First-principles data

| Formula | Symmetry | System | Method | Formation energy [eV atom⁻¹] | measured |
|---|---|---|---|---|---|
| Si3B22C4 | Cm | - | r²SCAN | -0.04 | - |
| Mg3NbO5 | P1 | - | r²SCAN | -2.89 | - |
| Co2Au2O5 | P42mc | - | r²SCAN+U | -0.63 | - |
| Cu3VO5 | P-1 | - | r²SCAN+U | -1.37 | - |
| Pd2C | Pnnm | - | r²SCAN | 0.43 | - |
| MgHgSe2 | Pmn21 | - | r²SCAN+rVV10 | -0.83 | - |
| BaY2TiO6 | R3 | - | r²SCAN | -3.52 | - |
| NiSc2Se5 | P-3 | - | r²SCAN+rVV10 | -1.28 | - |
| SrLa2Al2VO9 | I4/mmm | - | HSE06 | -3.23 | - |
| CdZn3O4 | I-42m | - | r²SCAN | -1.50 | - |
| Ni2Ga2O5 | C2/m | - | r²SCAN+U | -1.75 | - |
| Ti4Si | Fmmm | - | r²SCAN | -0.39 | - |
| ordered Ba0.2Ca0.8Te | R-3m | - | r²SCAN+rVV10 | -1.94 | - |
| YNiBO4 | P21/m | - | r²SCAN+U | -2.73 | - |
| Y4Sc4Rh9B10 | P6/mmm | spin polarization neglected | r²SCAN | -0.83 | - |
| LiBiCu2Fe4O12 | Immm | - | r²SCAN | -1.32 | - |
| Cu4Mn3FeIn8O20 | P-6m2 | - | r²SCAN+U | -1.70 | - |
| WNi3 | Cm | - | r²SCAN | -0.05 | - |
| NiIn3O6 | P-1 | - | r²SCAN+U | -1.65 | - |
| Ba8Mn3Os4WO24 | R-3m | - | r²SCAN+U | -2.43 | - |
| LiSi3BO8 | P-4 | - | r²SCAN | -2.81 | - |
| ZnGa2SiS6 | C2 | - | r²SCAN+rVV10 | -0.83 | - |
| ScMgNi5 | P1 | - | r²SCAN | -0.30 | - |
| Tl5Si2 | P2/m | spin polarization neglected | r²SCAN | 0.10 | - |
| manganese monosilicide (MnSi) | P4/mmm | - | r²SCAN | -0.17 | MnSi (P213): formation enthalpy -58.62 kJ/mol, or -0.30375 eV/atom |
| PdHf2O5 | P212121 | - | r²SCAN | -2.85 | - |
| Mn3FeAl11 | P1 | - | r²SCAN | -0.22 | - |
| K2RuNb3O11 | P1 | - | r²SCAN | -2.41 | - |
| cobalt diselenide (CoSe2) | R-3m | - | r²SCAN+rVV10 | -0.27 | CoSe2 (phase not stated): formation enthalpy -0.409 eV/atom (298.15 K, direct synthesis calorimetry) |
| CrBF6 | P-1 | - | r²SCAN+U | -3.01 | - |
| CaBi2TeSe3 | Pm | - | r²SCAN | -0.89 | - |
| SiAs2S5 | P21/c | - | r²SCAN | -0.39 | - |